Simulation summary

Task: estimate the DFT (PBE) result for Mn2P [P-62m].
Answer: net magnetization 1.15 μB/atom

Q: What does DFT (PBEsol) give for MnO2Zn [P3m1] (FM)?
A: The net magnetization is 1.24 μB/atom.

Q: What does revTPSS give for NiRu [P3m1]?
A: The net magnetization is 0.11 μB/atom.

Task: estimate the DFT-LDA result for IrMoO4 [Cmmm] (at 5 GPa) (remark: not the ground state).
Answer: net magnetization 0.00 μB/atom

Task: estimate the DFT (PBEsol) result for FeNbO6Sr2 [P4/mmm] (lattice parameters set to Ba2FeNbO6 values).
Answer: net magnetization 0.39 μB/atom

Task: estimate the DFT (PBE) result for a nanosheet of Cl3Fe.
Answer: net magnetization 0.00 μB/atom

Q: What does DFT (PBEsol) give for a nanosheet of Br2Fe (in-plane εxx = εyy = +4%)?
A: The net magnetization is 1.33 μB/atom.

Q: What does DFT (PBE) give for Ge6Mn6Sc [P6/mmm] (+3% [1-100] uniaxial strain)?
A: The net magnetization is 0.90 μB/atom.

Task: estimate the DFT (PBEsol) result for hcp Ni.
Answer: net magnetization 0.65 μB/atom
Measurements on Ni (Fm-3m) find a saturation moment per atom of 0.6 μB (bulk).

Q: What does PW91 give for BCoPd [Ima2]?
A: The net magnetization is 0.25 μB/atom.

Q: What does MS2 give for Fe3Al [Fm-3m]?
A: The net magnetization is 1.68 μB/atom.
When it is measured, the saturation moment per atom is 1.3 μB.

Task: estimate the PBE+U result for RbNiPO4 [Pna21].
Answer: net magnetization 0.29 μB/atom